Computed values

[r2SCAN-D4//ωB97X-D3(BJ)] gas-phase dissociative electron attachment e⁻ + GaBr3(SMe2) → GaBr3⁻ + Me2S (remark: not checked against measurements): 0 K thermochemical threshold energy = -0.98 eV
[HSE06 (relaxed in HSE06)] O interstitial in amorphous In-Ga-O (In:Ga = 1:1), at a site where it rests at charge 0 as a peroxide ion, with O bonded to Ga at 1.95 Å, and O bonded to Ga at 1.92 Å, Ga at 1.96 Å (remark: a learned potential made the glass; not checked against measurements, and a related check on crystals missed; the RPA puts such levels lower in energy; one site in one model): (0/-2) CTL below the CBM = 0.97 eV
[r2SCAN+SOC + Boltzmann transport with a constant mean free path] Zr5GaSn3 (P63/mcm), r2SCAN-relaxed structure (remark: the same calculation in r2SCAN missed its lab check; the mean Hall coefficient's sign depends on the scattering that is assumed; may not be converged; so anisotropic that a polycrystal's value can lie far from the mean): initial slope dρ_H/dB of the ordinary Hall resistivity for B ∥ a at 295 K (negative if electron-like) = -0.047 ×10⁻¹⁰ m³/C, low-field ordinary R_H (295 K, H ∥ c) = -0.349 ×10⁻¹⁰ m³/C, direction-averaged initial slope dρ_H/dB of the ordinary Hall resistivity at 295 K (negative if electron-like) = -0.148 ×10⁻¹⁰ m³/C
[r2SCAN+rVV10] Al0.67Sc0.33N (wurtzite), Y content 8.33% of cation sites, single-domain (0001) epitaxial film, 0% biaxial strain, alloy modeled by one Al28Sc16Y4N48 SQS (remark: this method missed its lab check): effective thin-film piezoelectric coefficient d33,f (substrate-clamped, along the surface normal) = 13.34 pm/V
[PBE0-D4//rev-vdW-DF2] gaseous TiC10H27N3Si in the saturated vapor over solid Ti2(C6H15NSi)2(NMe2)4 (C6H15NSi has SMILES CC[Si]([N-2])(CC)CC), crystal of discrete molecules packed in P21/c, 2 f.u. in the primitive cell (remark: the same calculation in rev-vdW-DF2 missed its lab check on differences between like compounds; melting and decomposition are ignored; this method overstates metal-organics' vapor pressures, on average over tenfold): mole fraction at the temperature giving a vapor pressure of 1 Torr = 4.4e-19
[r2SCAN+rVV10] 2H-MoSe2 (P63/mmc), Mo-site Ta (TaMo): Bader charge of the Ta atom in charge state -1 = 1.61 e
[PBE0-D3(BJ) on r2SCAN+rVV10 geometries] Hf2Si2O5N2 (amorphous), reaction Si-O + HF → Si-F + H-O of one molecule with one Si-O bond, at one representative 1.68 Å bond, attacked Si coordinated to 2 O and 2 N, leaving O coordinated to 1 Si and 2 Hf at 92° and 127° to that bond (remark: barely checked against measurements; a learned potential made the glass; other bonds change too; probably about 0.2 eV too low, to judge by coupled cluster on molecules; the search is unsure in glasses with a metal; the highest of 2 saddles; the attacked bond doesn't fully break; a higher saddle may lie on the way): transition state energy E_TS (referenced to the free gas and pristine glass) = 0.96 eV, energy barrier relative to the most stable pre-reaction complex at the bond = 1.28 eV
[binary-encounter-Bethe (BEB) theory on Hartree-Fock orbitals with an ωB97M-V threshold] gaseous GeEt3, name: triethylgermanium (remark: not checked against measurements): k_iz (Maxwellian, T_e = 2 eV) = 9.1e-16 m³/s, k_iz (Maxwellian, T_e = 3 eV) = 5.4e-15 m³/s, k_iz (Maxwellian, T_e = 5 eV) = 3e-14 m³/s, k_iz (Maxwellian, T_e = 10 eV) = 1.5e-13 m³/s